compound & space group & system & functional & remark & calculated E$_g$ [eV] \\
\hline
Mn$_3$N & - & film with its surfaces parallel to the (11$\bar{2}$0) planes, about 8 Å thick, with Re for the outermost Mn & HISS & - & 0.0 \\
Cs$_2$PdS$_2$ & Cmc2$_1$ & - & r2SCAN meta-GGA & - & 1.3 \\
TiAuAl & Cmcm & - & PBEsol+DMFT & - & 0.0 \\
CrMnAl & I4mm & - & HISS & - & 0.0 \\
Rb$_2$Ga$_2$As$_2$O & C2/m & - & HSE06 hybrid DFT & - & 1.7 \\
La4GaSb & C2/c & (100) surface, 4.1 Å film & HISS & - & 0.0 \\
ScZr$_4$In(010) slab & Cmmm & 7.1 Å film & HISS & - & 0.0 \\
Pb3Sn2Se2Te3 & C2/m & - & HSE06 hybrid DFT & - & 0.4 \\
Ca2Cu3 & - & (10-10) film, about 11 Å thick & GGA-PBEsol & - & 0.0 \\
Ba$_3$Au$_2$Ge$_4$(001) slab & C2/m & 9.0 Å film & HSE06 hybrid DFT & - & 0.0 \\
AlB2-type TbB$_2$ & - & - & HSE06 hybrid DFT & - & 0.0 \\
Hf$_9$TaNb$_2$O$_3$ & P$\bar{3}$m1 & - & LAK & - & 0.0 \\
TlNO$_2$(10$\bar{1}$0) slab & P3$_1$21 & 11.1 Å film & r²SCAN+rVV10 & - & 2.1 \\
LiFeAl$_2$O$_6$(010) slab & C2/m & 8.4 Å film & HISS & not the ground state & 3.0 \\
RhPSe & P2$_1$3 & - & MGGAC & - & 1.7 \\
LuSF(11$\bar{2}$0) slab & R$\bar{3}$m & 7.8 Å film & HSE06 hybrid DFT & - & 3.7 \\